DFT results

[GGA-PBEsol] Al4Ca (space group I4/mmm), interstitial Al (remark: not checked against measurements): E_f,eff (300 °C, stoichiometric composition) = 1.65 eV
[GGA-PBEsol] Al3Zr (space group No. 139), zirconium self-interstitial, ZrAl3 prototype, tI16 (remark: not checked against measurements; its lowest form is Zr on Al's site plus Al interstitial): E_f,eff (300 °C, stoichiometric composition) = 3.75 eV, pair binding energy (Zr on Al's site and Al interstitial, > 0 is attractive) = 0.20 eV
[GGA-PBEsol] HfSi (space group Pnma), Hf vacancy (remark: the same calculation in r2SCAN missed its lab check on diffusion in compounds): E_f,eff (300 °C, stoichiometric composition) = 2.34 eV
[r²SCAN] Si_ad on Lu/Si-terminated LuSi(001) (CrB prototype), ideal, unreconstructed surface (remark: not checked against measurements; this ideal face wouldn't be stable in equilibrium): E_f^eff at 300 °C (relative to stoichiometric bulk) = -0.07 eV
[RPBE] surface Al vacancy on Al/Ni-terminated NiAl(110) (CsCl structure), ideal, unreconstructed surface (remark: not checked against measurements): E_f^eff at 300 °C (relative to stoichiometric bulk) = 1.35 eV
[r²SCAN] Ni2Al3 (space group No. 164), nickel vacancy (remark: this method missed its lab check on diffusion in compounds): E_f,eff (300 °C, stoichiometric composition) = 0.82 eV
[RPBE] Al5W (space group No. 182), tungsten vacancy (remark: the same calculation in r2SCAN missed its lab check on diffusion in compounds): E_f,eff (300 °C, stoichiometric composition) = 1.82 eV
[GGA-PBEsol] Ru-site vacancy at the Al-terminated surface of the CsCl-type RuAl(100) slab, bulk-truncated surface, most stable termination (remark: not checked against measurements; uses lower magnetic states in which it wasn't relaxed): E_f^eff at 300 °C (relative to stoichiometric bulk) = 1.50 eV